Calculated properties

According to DFT (r2SCAN), monoclinic PdAs4 (P21/c) has an optical dielectric constant (real part, 633 nm) of 6.5 and a dielectric loss factor ε″ at 633 nm wavelength of 13.
At the DFT (r2SCAN) level, monoclinic Y6C2NS3 (C2/m) shows an optical dielectric constant (real part, 633 nm) of 7.3 and a dielectric loss factor ε″ at 633 nm wavelength of 4.9.
According to DFT (r2SCAN), tetragonal Pd6PtZn (P4/mmm) has an optical dielectric constant (real part, 633 nm) of -15 and a dielectric loss factor ε″ at 633 nm wavelength of 19.
According to DFT (r2SCAN), orthorhombic BaIn (Cmcm) has an optical dielectric constant (real part, 633 nm) of 3.9 and a dielectric loss factor ε″ at 633 nm wavelength of 19.
At the DFT (r2SCAN) level, SrAgAuIn (R3m) shows an optical dielectric constant (real part, 633 nm) of -10 and a dielectric loss factor ε″ at 633 nm wavelength of 5.7.
At the DFT (r2SCAN) level, cubic RhCuZnIn (F-43m) shows an optical dielectric constant (real part, 633 nm) of -4.9 and a dielectric loss factor ε″ at 633 nm wavelength of 8.3.
At the DFT (r2SCAN) level, HfZrGe2 (Pmc21) shows an optical dielectric constant (real part, 633 nm) of 2.0 and a dielectric loss factor ε″ at 633 nm wavelength of 19.
At the DFT (r2SCAN) level, orthorhombic YScIr2Ga4 (Amm2) shows an optical dielectric constant (real part, 633 nm) of -3.5 and a dielectric loss factor ε″ at 633 nm wavelength of 18.
At the DFT (r2SCAN) level, WMo (P4/nmm) shows an optical dielectric constant (real part, 633 nm) of 2.9 and a dielectric loss factor ε″ at 633 nm wavelength of 31.
According to DFT (r2SCAN), Heusler Ni2MnSn (Fm-3m) has an optical dielectric constant (real part, 633 nm) of 0.74 and a dielectric loss factor ε″ at 633 nm wavelength of 14.
According to DFT (r2SCAN), triclinic ScZr3Nb (P-1) has an optical dielectric constant (real part, 633 nm) of -3.3 and a dielectric loss factor ε″ at 633 nm wavelength of 23.
At the DFT (r2SCAN) level, LaY3Au4 (R-3m) shows an optical dielectric constant (real part, 633 nm) of -4.1 and a dielectric loss factor ε″ at 633 nm wavelength of 9.7.